ωB97X-D3(BJ) run on the transition state of the gas-phase ligand exchange MoO2(acac)2 + Al(CH3)3 → MoO2(acac)(CH3) + Al(acac)(CH3)2, singlet path; acac: acetylacetonate finished: incipient Al–O bond distance = 1.92 Å, Mayer bond index for the forming Al-O bond = 0.54
ωB97X-D3(BJ) run on the gas-phase protolysis Al(CH3O)2(CH3) + CH3OH → Al(CH3O)3 + CH4 finished: length of the newly formed Al–O bond in the first product = 1.68 Å, BO_Mayer(Al–O) of the new bond in product 1 = 1.18, partial atomic charge (Hirshfeld) on Al in product 1 = 0.71 e, length of the newly formed H–C bond in the second product = 1.10 Å, MBO of the newly formed H–C bond in product 2 = 1.00